{"formula": "monoclinic MoWTe₄", "sg": "C2/m", "xc": "rev-vdW-DF2", "remark": "doubtful: the k-points may have missed a band edge, or a crossing of bands", "effective mass of electrons [m_e]": 0.47}
{"formula": "rhombohedral SrZn₃O₄", "sg": "R3̄m", "xc": "DFT (PBE)", "effective mass of electrons [m_e]": 0.23}
{"formula": "trigonal WMoS₂Se₂", "sg": "P3m1", "case": "biaxially strained by +1.5% in the (0001) plane", "xc": "GFN1-xTB (tight binding)", "effective mass of electrons [m_e]": 0.88}
{"formula": "trigonal Rb₄HfPtBr₁₂", "sg": "P3̄m1", "xc": "DFT (PBE)", "effective mass of electrons [m_e]": 1.05}
{"formula": "rhombohedral AgAu₃O₂", "sg": "R3̄m", "xc": "TPSS", "effective mass of electrons [m_e]": 0.80}
{"formula": "rhombohedral La₂GeBr₂", "sg": "R3̄m", "case": "at the lattice parameters of La₂GeI₂", "xc": "rev-vdW-DF2", "effective mass of electrons [m_e]": 0.46}
{"formula": "rhombohedral Zn₂AsI", "sg": "R3m", "xc": "DFT-LDA", "effective mass of electrons [m_e]": 0.07}
{"formula": "Se", "sg": "P3121", "xc": "DFT (PBEsol)", "effective mass of electrons [m_e]": 0.08}
{"formula": "rhombohedral YSc₂Al₂N₅", "sg": "R3̄m", "xc": "DFT (PBE)", "effective mass of electrons [m_e]": 0.32}
{"formula": "trigonal Mg₂Zn₂S₃Se", "sg": "P3m1", "xc": "revPBE+SOC", "effective mass of electrons [m_e]": 0.21}
{"formula": "tetragonal Ba₃Ge₂", "sg": "P4₃2₁2", "xc": "PBE+D3(BJ)", "effective mass of electrons [m_e]": 0.60}
{"formula": "trigonal Mg₆S₅Se", "sg": "P3m1", "case": "biaxially strained by +1% in the (101̄0) plane", "xc": "DFT (PBEsol)", "effective mass of electrons [m_e]": 0.24}
{"formula": "tetragonal Ge₂ZrTiO₆", "sg": "P4mm", "xc": "RPBE", "effective mass of electrons [m_e]": 0.44}
{"formula": "monoclinic HfSiO₄", "sg": "P2₁", "xc": "DFT (PBE)", "effective mass of electrons [m_e]": 0.66}
{"formula": "rhombohedral GeSb₂S₂Te₂", "sg": "R3m", "case": "biaxially strained by +2% in the (0001) plane", "xc": "rVV10", "effective mass of electrons [m_e]": 0.79}
{"formula": "zinc-blende GaP", "sg": "F4̄3m", "xc": "DFT-LDA", "effective mass of electrons [m_e]": 0.31, "lab value": "electron mass = 0.25 m_e (n-type, cyclotron mass, B along [100], pulsed-field cyclotron resonance)"}
{"formula": "hexagonal InBNAs", "sg": "P6̄m2", "xc": "PBE+D3(BJ)", "effective mass of electrons [m_e]": 0.19}
{"formula": "tetragonal Li₁₂CrMoN₈", "sg": "P4̄m2", "xc": "DFT (PBEsol)", "remark": "doubtful", "effective mass of electrons [m_e]": 3.94}
{"formula": "cubic ScNiAs", "sg": "F4̄3m", "xc": "r2SCAN meta-GGA", "effective mass of electrons [m_e]": 1.01}
{"formula": "spinel CoRh₂O₄", "case": "ε_biax = +2% in the (001) plane, all other strains zero", "xc": "DFT (PBEsol)", "remark": "doubtful: the gap is so narrow that the bands may be inverted", "effective mass of electrons [m_e]": 0.40}
{"formula": "high tridymite (SiO₂)", "xc": "DFT (PBE)", "effective mass of electrons [m_e]": 0.59, "lab value": "SiO2 (amorphous): electron mass = 0.5 m_e (film, tunnelling effective mass, thermally grown thin oxide, Fowler-Nordheim tunnelling)"}
{"formula": "tetragonal BaPbHf₂O₆", "sg": "P4/mmm", "case": "biaxially strained by -1.6% in the (001) plane", "xc": "r2SCAN meta-GGA", "effective mass of electrons [m_e]": 0.65}
{"formula": "orthorhombic CaZn₃O₄", "sg": "Pmm2", "xc": "mBJ", "effective mass of electrons [m_e]": 0.41}
{"formula": "zincospiroffite (Zn₂Te₃O₈)", "case": "ε_biax = +3% in the (001) plane, all other strains zero", "xc": "DFT (PBEsol)", "effective mass of electrons [m_e]": 1.05}